DFT results

| compound | space group | functional | energy relative to the P-3m1 order with 50% unlike pairs [meV/atom] |
|---|---|---|---|
| ordered In0.5Sc0.5N | P-6m2 | r²SCAN | 27.08 |